1. Tb3ZrS6 [Pnnm]: r2SCAN meta-GGA mean atomic volume 21.1 Å³ per atom
2. CaDy2Ta2WN6 [C2221]: r2SCAN meta-GGA mean atomic volume 11.8 Å³ per atom